DFT results

| Formula | Space group | Method | Result |
|---|---|---|---|
| AgCuHgGaS4 | I-4 | r2SCAN meta-GGA | volume 21.3 Å³ per atom |
| Mo₂Si₂O₇ | P3̄1m | r²SCANh | site magnetic moment (max.) 1.20 Bohr magnetons; magnetisation μ0M 0.00 T |